At the harmonic transition-state theory on RPBE//rev-vdW-DF2 level, breakdown of CHCHCH already adsorbed on Al/Ni-terminated NiAl(110) into C₂H₂* and CH* shows a log₁₀ of the forward rate constant k_f (s⁻¹) at 200 °C of 3.8, a log₁₀ of the forward rate constant k_f (s⁻¹) at 300 °C of 5.4, a log₁₀ of the forward rate constant k_f (s⁻¹) at 400 °C of 6.5 and a log10 of the backward rate constant in site⁻¹ s⁻¹ at 300 °C and unit coverages of 4.9.

At the harmonic transition-state theory on r2SCAN+rVV10//rev-vdW-DF2 level, the reaction BH2OC(CH3)(CHC(CH3)(O))* → BHOC(CH3)(CHC(CH3)(O))* + H* on Ru(10-15) (remark: the same calculation in rev-vdW-DF2 missed its lab check on barriers) shows a log₁₀ of the forward rate constant k_f (s⁻¹) at 200 °C of 12.9, a log₁₀ of the forward rate constant k_f (s⁻¹) at 300 °C of 13.0, a log₁₀ of the forward rate constant k_f (s⁻¹) at 400 °C of 13.1, a log10 of the backward rate constant in site⁻¹ s⁻¹ at 300 °C and unit coverages of 8.6 and a log10 of the probability of reaction per surface impingement from the gas at 300 °C of 0.0.

According to harmonic transition-state theory on r2SCAN+rVV10//rev-vdW-DF2, the reaction CH3CH* + O* → CH3C* + OH* on Ir(211) (remark: the same calculation in rev-vdW-DF2 missed its lab check on barriers) has a 200 °C forward rate constant per site at unit coverages, log10(k/s⁻¹) of -5.0, a 300 °C forward rate constant per site at unit coverages, log10(k/s⁻¹) of -1.9, a 400 °C forward rate constant per site at unit coverages, log10(k/s⁻¹) of 0.3 and a log10 of the backward rate constant in site⁻¹ s⁻¹ at 300 °C and unit coverages of -4.8.

At the harmonic transition-state theory on optB88-vdW//rev-vdW-DF2 level, Al(CH₃)₃Cl* + WCl₅* → Al(CH₃)₂Cl* + W(CH₃)Cl₅* on W(110) (remark: the same calculation in rev-vdW-DF2 missed its lab check on barriers; a bond is so stretched that an adsorbate may be little more than its pieces; the path may not begin at the reactant's pose; only an estimate, as no saddle converged) shows a 200 °C forward rate constant per site at unit coverages, log10(k/s⁻¹) of -16.6, a 300 °C forward rate constant per site at unit coverages, log10(k/s⁻¹) of -11.3 and a 400 °C forward rate constant per site at unit coverages, log10(k/s⁻¹) of -7.6.

According to harmonic transition-state theory on optB88-vdW//rev-vdW-DF2, the reaction Rh(acac)(CO)2* + H* → Rh(CO)2* + Hacac* on Rh(111) precovered with 10.2 H per nm² (1.57 nm² cell, Hacac: acetylacetone (enol), acac: acetylacetonate) (remark: the same calculation in rev-vdW-DF2 missed its lab check on clean surfaces' barriers; the barrier may be too low, as DFT didn't follow the whole path; DFT didn't follow the whole path; may be too fast, as any rise to the separated fragments isn't counted) has a 200 °C forward rate constant per site at unit coverages, log10(k/s⁻¹) of -6.6, a 300 °C forward rate constant per site at unit coverages, log10(k/s⁻¹) of -3.1 and a 400 °C forward rate constant per site at unit coverages, log10(k/s⁻¹) of -0.8.

According to harmonic transition-state theory on rev-vdW-DF2, SiBr₃Cl* dissociation into SiBr₂Cl* and Br* on the Si-terminated C49-TiSi₂(021) surface (a < c < b) (remark: this method missed its lab check on barriers; DFT didn't follow the whole path) has a log₁₀ of the forward rate constant k_f (s⁻¹) at 200 °C of 8.2, a log₁₀ of the forward rate constant k_f (s⁻¹) at 300 °C of 9.0, a log₁₀ of the forward rate constant k_f (s⁻¹) at 400 °C of 9.5, a log10 of the backward rate constant in site⁻¹ s⁻¹ at 300 °C and unit coverages of -3.1 and a log10 of the probability of reaction per surface impingement from the gas at 300 °C of -4.6.

At the harmonic transition-state theory on RPBE//rev-vdW-DF2 level, the dissociation of adsorbed N₂H₄ into adsorbed NH₂NH and H on O-precovered Mo(110) (10.7 O atoms per nm²) (cell cross-section 1.12 nm^2) (remark: the layer has a lower arrangement that the search missed; the barrier may be too high, as the path starts above the reactants' lowest state) shows a log₁₀ of the forward rate constant k_f (s⁻¹) at 200 °C of 1.7, a log₁₀ of the forward rate constant k_f (s⁻¹) at 300 °C of 3.6 and a log₁₀ of the forward rate constant k_f (s⁻¹) at 400 °C of 4.9.

According to harmonic transition-state theory on rev-vdW-DF2, cyclo[CH(SiI)CHCHCHCH]* → cyclo[CH(Si)CHCHCHCH]* + I* on Si-terminated tetragonal MoSi₂(112) (remark: this method missed its lab check on barriers; close to its periodic image, so may depend on the cell's size; the saddle is mainly another motion than the bond's breaking) has a log₁₀ of the forward rate constant k_f (s⁻¹) at 200 °C of 7.7, a log₁₀ of the forward rate constant k_f (s⁻¹) at 300 °C of 8.8, a log₁₀ of the forward rate constant k_f (s⁻¹) at 400 °C of 9.5 and a log10 of the backward rate constant in site⁻¹ s⁻¹ at 300 °C and unit coverages of 7.9.

At the harmonic transition-state theory on optB88-vdW//rev-vdW-DF2 level, the reaction CH2CH* + O* → CH2C* + OH* on Pt(111) (remark: the same calculation in rev-vdW-DF2 missed its lab check on barriers) shows a 200 °C forward rate constant per site at unit coverages, log10(k/s⁻¹) of -0.2, a 300 °C forward rate constant per site at unit coverages, log10(k/s⁻¹) of 2.2, a 400 °C forward rate constant per site at unit coverages, log10(k/s⁻¹) of 3.9 and a log10 of the backward rate constant in site⁻¹ s⁻¹ at 300 °C and unit coverages of 0.4.

According to harmonic transition-state theory on optB88-vdW//rev-vdW-DF2, the reaction Cu(acac)2* → Cu(CH3C(O)CHC(CH2)O)(acac)* + H* on Al-terminated θ-CuAl2(001) precovered with 3.8 CH3 per nm² (1.83 nm² cell, acac: acetylacetonate) (remark: the same calculation in rev-vdW-DF2 missed its lab check on clean surfaces' barriers; the surface itself rearranges; it may split as it lands; the search may have missed a lower arrangement of the layer; may be too fast, as any rise to the separated fragments isn't counted) has a log₁₀ of the forward rate constant k_f (s⁻¹) at 200 °C of 3.8, a log₁₀ of the forward rate constant k_f (s⁻¹) at 300 °C of 5.3 and a log₁₀ of the forward rate constant k_f (s⁻¹) at 400 °C of 6.3.

According to harmonic transition-state theory on RPBE//rev-vdW-DF2, the reaction CH3CCHC* → CH2CCHC* + H* on Ni(111) has a log₁₀ of the forward rate constant k_f (s⁻¹) at 200 °C of 7.3, a log₁₀ of the forward rate constant k_f (s⁻¹) at 300 °C of 8.2, a log₁₀ of the forward rate constant k_f (s⁻¹) at 400 °C of 8.8 and a log10 of the backward rate constant in site⁻¹ s⁻¹ at 300 °C and unit coverages of 8.8.

According to harmonic transition-state theory on r2SCAN+rVV10//rev-vdW-DF2, NH₃* + I* -> NH₂* + HI* on Cu (111) (remark: the same calculation in rev-vdW-DF2 missed its lab check on barriers; only an estimate, as no saddle converged) has a 200 °C forward rate constant per site at unit coverages, log10(k/s⁻¹) of -10.5, a 300 °C forward rate constant per site at unit coverages, log10(k/s⁻¹) of -6.4, a 400 °C forward rate constant per site at unit coverages, log10(k/s⁻¹) of -3.6 and a log10 of the backward rate constant in site⁻¹ s⁻¹ at 300 °C and unit coverages of 12.3.

According to harmonic transition-state theory on r2SCAN+rVV10//rev-vdW-DF2, the reaction SiHI* → SiI* + H* on Si-terminated ZrSi2(021) (axes c < a < b) (remark: the same calculation in rev-vdW-DF2 missed its lab check on barriers) has a log₁₀ of the forward rate constant k_f (s⁻¹) at 200 °C of 10.5, a log₁₀ of the forward rate constant k_f (s⁻¹) at 300 °C of 10.9, a log₁₀ of the forward rate constant k_f (s⁻¹) at 400 °C of 11.2 and a log10 of the backward rate constant in site⁻¹ s⁻¹ at 300 °C and unit coverages of 5.1.

According to harmonic transition-state theory on rev-vdW-DF2, the reaction SiFI₃(a) → SiI₃(a) + F(a) on δ-Ni₂Si(100), Ni termination, b < a < c axis convention (remark: this method missed its lab check on barriers; only an estimate, as no saddle converged; further bonds break past the saddle) has a log₁₀ of the forward rate constant k_f (s⁻¹) at 200 °C of 8.7, a log₁₀ of the forward rate constant k_f (s⁻¹) at 300 °C of 9.5, a log₁₀ of the forward rate constant k_f (s⁻¹) at 400 °C of 10.0, a log10 of the backward rate constant in site⁻¹ s⁻¹ at 300 °C and unit coverages of 2.9 and a log10 of the probability of reaction per surface impingement from the gas at 300 °C of 0.0.

At the harmonic transition-state theory on optB88-vdW//rev-vdW-DF2 level, the reaction Ti(N(CH3)2)2* → Ti(N(CH3)2)* + N(CH3)2* on N/Ti-terminated TiN(100) (remark: the same calculation in rev-vdW-DF2 missed its lab check on barriers) shows a log₁₀ of the forward rate constant k_f (s⁻¹) at 200 °C of -9.2, a log₁₀ of the forward rate constant k_f (s⁻¹) at 300 °C of -5.4, a log₁₀ of the forward rate constant k_f (s⁻¹) at 400 °C of -2.7 and a log10 of the backward rate constant in site⁻¹ s⁻¹ at 300 °C and unit coverages of 8.4.

At the harmonic transition-state theory on RPBE//rev-vdW-DF2 level, the reaction Sc(Me-amd)2* → Sc(Me-amd)* + Me-amd* on Al/Sc-terminated Al3Sc(111) (Me-amd: N,N'-dimethylacetamidinate) shows a log₁₀ of the forward rate constant k_f (s⁻¹) at 200 °C of -0.7, a log₁₀ of the forward rate constant k_f (s⁻¹) at 300 °C of 1.5, a log₁₀ of the forward rate constant k_f (s⁻¹) at 400 °C of 3.0 and a log10 of the backward rate constant in site⁻¹ s⁻¹ at 300 °C and unit coverages of 10.8.

According to harmonic transition-state theory on r2SCAN+rVV10//rev-vdW-DF2, the dissociation of adsorbed AlCl₂F into adsorbed AlClF and Cl on the Al/Rh-terminated RhAl(110) surface (remark: the same calculation in rev-vdW-DF2 missed its lab check on barriers; the saddle has no imaginary mode on a rigid slab) has a log₁₀ of the forward rate constant k_f (s⁻¹) at 200 °C of 12.1, a log₁₀ of the forward rate constant k_f (s⁻¹) at 300 °C of 12.3, a log₁₀ of the forward rate constant k_f (s⁻¹) at 400 °C of 12.4, a log10 of the backward rate constant in site⁻¹ s⁻¹ at 300 °C and unit coverages of 10.8 and a log10 of the probability of reaction per surface impingement from the gas at 300 °C of 0.0.

According to harmonic transition-state theory on r2SCAN+rVV10//rev-vdW-DF2, the reaction Mo(NH2)F6* → MoF6* + NH2* on Mo/N-terminated β-Mo2N(001) (remark: the same calculation in rev-vdW-DF2 missed its lab check on barriers; may include the slab's own magnetism; the barrier may be too low, as DFT didn't follow the whole path) has a log₁₀ of the forward rate constant k_f (s⁻¹) at 200 °C of 9.6, a log₁₀ of the forward rate constant k_f (s⁻¹) at 300 °C of 10.3, a log₁₀ of the forward rate constant k_f (s⁻¹) at 400 °C of 10.8 and a log10 of the backward rate constant in site⁻¹ s⁻¹ at 300 °C and unit coverages of 4.3.

At the harmonic transition-state theory on rev-vdW-DF2 level, scission of surface-bound CH₃C(C)CH into surface-bound CH₃CCH and a carbon adatom on the Al/Co termination of CoAl(110) (remark: this method missed its lab check on barriers) shows a log₁₀ of the forward rate constant k_f (s⁻¹) at 200 °C of 5.8, a log₁₀ of the forward rate constant k_f (s⁻¹) at 300 °C of 7.0, a log₁₀ of the forward rate constant k_f (s⁻¹) at 400 °C of 7.9 and a log10 of the backward rate constant in site⁻¹ s⁻¹ at 300 °C and unit coverages of 2.4.

According to harmonic transition-state theory on optB88-vdW//rev-vdW-DF2, SiCl₃CH₃* → SiCl₂CH₃* + Cl* on the Si-terminated CoSi₂(111) surface (remark: the same calculation in rev-vdW-DF2 missed its lab check on barriers) has a log₁₀ of the forward rate constant k_f (s⁻¹) at 200 °C of 0.4, a log₁₀ of the forward rate constant k_f (s⁻¹) at 300 °C of 2.5, a log₁₀ of the forward rate constant k_f (s⁻¹) at 400 °C of 3.9, a log10 of the backward rate constant in site⁻¹ s⁻¹ at 300 °C and unit coverages of -1.4 and a log10 of the probability of reaction per surface impingement from the gas at 300 °C of -9.4.

According to harmonic transition-state theory on RPBE//rev-vdW-DF2, *SiF₂CH₃ → *CH₃ + *SiF₂ on the Si-terminated (10-12) facet of TaSi₂ has a log₁₀ of the forward rate constant k_f (s⁻¹) at 200 °C of 4.1, a log₁₀ of the forward rate constant k_f (s⁻¹) at 300 °C of 5.5, a log₁₀ of the forward rate constant k_f (s⁻¹) at 400 °C of 6.5 and a log10 of the backward rate constant in site⁻¹ s⁻¹ at 300 °C and unit coverages of 8.5.

According to harmonic transition-state theory on optB88-vdW//rev-vdW-DF2, the reaction Ta(NH3)I3* → TaI3* + NH3* on N-terminated ε-TaN(10-11) (remark: the same calculation in rev-vdW-DF2 missed its lab check on barriers; only an estimate, as no saddle converged) has a log₁₀ of the forward rate constant k_f (s⁻¹) at 200 °C of 6.7, a log₁₀ of the forward rate constant k_f (s⁻¹) at 300 °C of 8.0, a log₁₀ of the forward rate constant k_f (s⁻¹) at 400 °C of 8.9 and a log10 of the backward rate constant in site⁻¹ s⁻¹ at 300 °C and unit coverages of 1.8.

According to harmonic transition-state theory on rev-vdW-DF2, the reaction Si2H6* + Br* → SiH3SiH2* + HBr* on Si-terminated tetragonal WSi2(112) (remark: this method missed its lab check on barriers; a lower path, on which other bonds change too, may exist) has a 200 °C forward rate constant per site at unit coverages, log10(k/s⁻¹) of -0.5, a 300 °C forward rate constant per site at unit coverages, log10(k/s⁻¹) of 1.7, a 400 °C forward rate constant per site at unit coverages, log10(k/s⁻¹) of 3.2 and a log10 of the backward rate constant in site⁻¹ s⁻¹ at 300 °C and unit coverages of 6.9.

According to harmonic transition-state theory on RPBE//rev-vdW-DF2, the reaction CH3CHC* → CH2CHC* + H* on Ru/Si-terminated CsCl-type RuSi(110) has a log₁₀ of the forward rate constant k_f (s⁻¹) at 200 °C of -1.5, a log₁₀ of the forward rate constant k_f (s⁻¹) at 300 °C of 1.1, a log₁₀ of the forward rate constant k_f (s⁻¹) at 400 °C of 2.9 and a log10 of the backward rate constant in site⁻¹ s⁻¹ at 300 °C and unit coverages of 5.6.